DFT results

| Crystal | Space group | Method | Result |
|---|---|---|---|
| Sr2Ag6Sn | P-3m1 | r2SCAN | n(Ag 4d) per atom summed over filled states 9.9; normalized first moment of the occupied Ag 4d projected density of states about EF -5.01 eV; n(Sn 5s) per atom summed over filled states 1.7; normalized first moment of the occupied Sn 5s projected density of states about EF -7.49 eV; n(Sn 5p) per atom summed over filled states 3.7; normalized first moment of the occupied Sn 5p projected density of states about EF -2.47 eV |
| orthorhombic La2MgCo2 | Immm, no. 71 | r2SCAN | lanthanum 5d density of states at the Fermi energy per eV per lanthanum atom 0.50; lanthanum 4f density of states at the Fermi energy per eV per lanthanum atom 0.046; cobalt 3d density of states at the Fermi energy per eV per cobalt atom 0.40 |
| orthorhombic Sc2Pt4Al3 | Cmce, no. 64 | r2SCAN | absorption cross section per particle volume (C_abs/V) for a small sphere immersed in water, 400 to 700 nm 17 μm²/μm³; absorption cross section per particle volume (C_abs/V) for a small sphere immersed in water, 700 to 1350 nm 5.3 μm²/μm³ |
| monoclinic MnH2Cl6 | C2/c, no. 15 | r2SCAN+U+rVV10 | electron mass 4° off the a-axis 7.7 m₀; electron effective mass along b 10 m₀; me* at 4° from the ab-plane normal 14 m₀ |